- vapor-phase elimination of atomic Br from TiBr3 to give TiBr2: r2SCAN-D4//ωB97X-D3(BJ) (remark: not checked against measurements) bond dissociation energy D_0 4.01 eV
- slab of Si(110) whose top-layer atoms are each capped with one H, etch step (*Si)(*SiH)2SiH + CF2(g) → (*SiH)2SiH-CF2-*Si (CF2 inserting into the Si-Si back bond), 1.25 nm² surface cell: r2SCAN+rVV10 length of the new Si-C bond in the product (shorter of two) 1.90 Å, length of the new Si-C bond in the product (longer of two) 1.99 Å
- cleavage of the Si–O bond by aqueous F⁻ in the Si(OH)3-OSiH3 cluster model of SiO2, 1 further explicit water, etchant at 1 mol/L, associative path: r2SCAN-D4/SMD//B3LYP-D4 (remark: this method missed its lab check; the change with temperature is unreliable; with so few waters the separated reactants lie too high, so the etchant seems too reactive) log10 k (Eyring, per bond, k in s⁻¹, 80 °C, 1 M etchant) 7.2
- adsorbed CH3NC(CH3)N on Sc–Si-terminated ScSi(010) (lattice constants ordered c < a < b): rev-vdW-DF2 (remark: the program warned about an electronic state) d_min(N–Sc), adsorbate N to surface Sc 1.97 angstrom, d_min(C–Sc), adsorbate C to surface Sc 2.72 angstrom, longest C-N bond length in the adsorbate 1.45 angstrom, carbon–carbon bond length in the adsorbate 1.51 angstrom
- the gas-phase ion-pair formation e⁻ + Ru(MeCp)H → Ru(MeCp)⁺ + H⁻ + e⁻: PBE0-D3(BJ)//ωB97X-D3(BJ) (remark: not checked against measurements) thermodynamic threshold energy at 0 K 8.07 eV
- W (Im-3m), free-standing 0.47 nm diameter [111] nanowire, 3 atoms per repeat: r2SCAN (remark: this method missed its lab check on elements' work functions; magnetic here, unlike the bulk, perhaps spuriously) electron work function 4.29 eV
- H⁺ fragment ion production via e⁻ + AsO2H → AsO2 + H⁺ + 2e⁻ in the gas phase: ωB97M-V//ωB97X-D3(BJ) (remark: not checked against measurements) thermodynamic threshold energy at 0 K 15.88 eV
- pristine Ru(0001), reaction [C2H5O]* + Ru(chd)(CO)3 → [C2H5O]Ru(chd)(CO)2* + CO (Ru(chd)(CO)3 = tricarbonyl(1,3-cyclohexadiene)ruthenium) at a full inhibitor layer of ethanol (bound by EtOH → C2H5O* + ½ H2; 5.7 per nm²), less one molecule per cell,, 1.57 nm² supercell, gas pressure 10 Pa: transition-state theory on rev-vdW-DF2//r2SCAN+rVV10 (remark: not checked against measurements; a spectator ligand has slipped on or left its metal; from a constrained structure, not a true saddle; the top may be a constrained point on the way into the layer; with estimated vibrations) log10 of net reaction events per site per second at 150 °C, disregarding competing reactions -10.5, log10 of net reaction events per site per second at 250 °C, disregarding competing reactions -8.9, log10 of net reaction events per site per second at 350 °C, disregarding competing reactions -7.8
- hydroxylated α-Al2O3(0001), with 15.3 bridging OH per nm², band of the bend of OH bonded to two Al and Hf (the lower in wavenumber of 2 such; 2 modes per cell) at the reacting site after the step O-H* + HfCl4 → O-HfCl3* + HCl, 1.4 nm² cell: PBEsol (remark: not checked against measurements; the product may have lower forms; rough, from few k-points) I_IR per cell (in-plane, x + y) 750 km/mol
- transition state of hydrogen in-diffusion at the (111) surface of copper, most weakly bound H adatom at a coverage of 9.9 atoms/nm² (5 per cell), the rest remaining adsorbed, between its most stable surface site and its most stable subsurface site within 2.15 Å of the surface: rev-vdW-DF2 (remark: the saddle leads to a state with another adatom moved) maximum host displacement Δr_max due to all H atoms in the cell 0.29 angstrom, host deformation energy E_def (per cell, all H atoms combined) 0.40 eV
- bare C54-TiSi2(001), Cl atom (in C2H6AlCl; bonded to Al, and to Ti of the surface) of reacted AlMe2Cl (inserted into a surface bond), coverage 0.64 per nm²: PBEsol ΔSCF on r2SCAN+rVV10 geometries (remark: not checked against measurements; the thin slab distorts; the surface is metastable, as it has a lower form; other products may be lower) core-level Cl 2p3/2 binding-energy shift (relative to Cl bonded to Al in gaseous AlMe2Cl, after adding the adsorbate-free surface's work function) -2.34 eV
- TiB2 (P6/mmm), Ag migration by the vacancy mechanism, on Ti's site, paired with a vacancy of Ti: PBEsol on r2SCAN geometries (remark: not checked against measurements; activation energies built on it missed their lab check) activation energy for migration within the (001) plane 5.34 eV, upper bound on the barrier to 3D long-range migration, E_m 8.90 eV, highest transition-state energy among the impurity hops, referenced to the ground-state impurity–vacancy complex 1.27 eV
- low-density amorphous InGaZnO4 (5.53 g/cm³), O atom (bonded to 1 In and 3 Zn; 3.17 Å from the defect) at an O vacancy holding one H (charge +1; as H on metal; the missing O was bonded to 1 Ga and 2 Zn; nearest metals Ga at 1.7 Å, Zn at 1.8 Å, Zn at 2.4 Å, Zn at 3.3 Å and Zn at 3.4 Å): r2SCAN (remark: not checked against measurements; a learned potential made the glass; without the cell's charged background, about 0.2 eV higher per unit of positive charge; with the core hole its sign may differ) initial-state oxygen 1s core-electron binding energy minus its mean value in the film without defects 0.69 eV, initial-state O 1s core-level shift (CLS) from the same atom's binding energy in the pristine structure -0.08 eV
- dried non-crystalline SiO2 featuring exposed, strained Si sites and free OH groups at an areal density of 1.4 nm⁻², reaction Mo(CO)6 → MoC6O6* (in which the surface's Si-O bond parts), 1.45 nm² supercell, gas pressure 10 Pa: transition-state theory on HSE06-D3(BJ)//r2SCAN+rVV10 (remark: r2SCAN+rVV10 missed its lab check on sticking probabilities; one patch of a glass that a learned potential made; the slab has a lower form; with estimated vibrations) log10 of the forward rate constant from the adsorbed state (s⁻¹) at 250 °C -1.4
- β-Si3N4(0001) with 6.0 NH2 and 6.0 NH per nm², surface N atom (bonded to 2 Si, and to Hf of the adsorbate; 1.5 Å below the adsorbate-free surface's top heavy atom) beside the adsorbed product of the step N-HfCl2(NH2)* + NH3 → N-HfCl(NH2)2* + HCl (earlier: HfCl4 binds at N-H and loses Cl as HCl, then NH3 replaces the grafted group's Cl with NH2, releasing HCl), coverage 0.67 per nm²: r2SCAN ΔSCF on r2SCAN+rVV10 geometries (remark: its lab check passed, but had no case like this; the product may have lower forms) N 1s BE (vs. E_vac of the adsorbate-free surface, one-point calibration to experiment) 399.61 eV, N 1s core-level shift with respect to the substrate line -0.81 eV, initial-state term of ΔE_B(N 1s) relative to the substrate line -0.70 eV, final-state (screening) contribution to the N 1s binding energy shift from the substrate line -0.11 eV
- aminated monoclinic-phase HfO2(001) whose surface holds 3.8 bridging NH2 and 3.8 bridging OH per nm², etch step *Hf + *OH + HF(g) + HF(g) → *Hf-F + HF(g) + H2O(g) (HF turning OH into H2O, with a second HF as the proton's relay), 1.06 nm² surface cell: rev-vdW-DF2//r2SCAN+rVV10 (remark: not checked against measurements; no saddle was found; other bonds change too; the surface is metastable, as it has a lower form) overall barrier including desorption (largest rise from any state to a later one) 1.68 eV
- CH2N adsorbate on the Co/Si-terminated CoSi(100) facet: RPBE//rev-vdW-DF2 (remark: the same calculation in rev-vdW-DF2 missed its lab check) ΔE_f (vs. CH4(g), NH3(g), H2(g)) 1.98 eV
- Mo (Im-3m), free-standing 1.64 nm diameter [111] nanowire, 37 atoms per repeat: PBEsol on rescaled r2SCAN geometries (remark: this method missed its lab check on elements' work functions) electron work function 4.45 eV
- the reaction Ni(CH3CH(CH2)NCHCHNCH(CH3)CH3)* → Ni* + CH3CH(CH2)NCHCHNCH(CH3)CH3* on Ni-terminated δ-Ni2Si(100) (axes b < a < c): optB88-vdW//rev-vdW-DF2 (remark: this method puts whole depositions too far uphill) ΔE_r (each adsorbed species calculated separately) 0.02 eV
- amorphous oxide with a metal composition of In:Ga:Zn = 5:1:6, O atom (bonded to 2 In, 1 Ga and 1 Zn at 1.88 to 2.33 Å), defect-free, melt-quenched sample 3: HSE06 on r2SCAN geometries (remark: such values missed their lab check; a learned potential made the glass) ¹⁷O quadrupole coupling C_Q (eQV_zz/h) -3.28 MHz
- pseudomorphic aluminum on a bare TiN (100) surface, 2 ML thick: r2SCAN+rVV10 work function, φ 3.92 eV, minimum first-layer–substrate N distance 1.93 angstrom, Bader charge per atom in the first layer 0.40 e, magnitude of the Hirshfeld spin population N↑ − N↓ per atom in the top layer 0.00 μB
- amorphous oxide of In and Zn in the atomic ratio 1:1, Zn atom (bonded to 4 O at 1.90 to 2.09 Å), defect-free, melt-quenched sample 4: r2SCAN (remark: such values missed their lab check; a learned potential made the glass) electric quadrupole interaction constant C_Q(⁶⁷Zn) -24.1 MHz, asymmetry parameter of the nuclear quadrupole interaction 0.44
- proton bound to O at the 180° domain wall on (100) in tetragonal BaTiO3, a and b fixed to the SrTiO3 lattice, q = +1, defect site (0.5, 0, 0.5) in the paraelectric reference cell, 65 Å² of wall per defect: LDA on r2SCAN+rVV10 geometries (remark: not checked against measurements; uncorrected for its images' field, which can attract the wall) binding energy of the defect to the domain wall, positive for attraction 0.013 eV, absolute energy difference between the two domains 0.000 eV
- Mo(NH2)Br4 adsorbed on the Mo/N-terminated (001) surface of β-Mo2N: rev-vdW-DF2 (remark: this method missed its lab check) energy of formation from Mo(s), HBr(g), NH3(g) and H2(g) -7.61 eV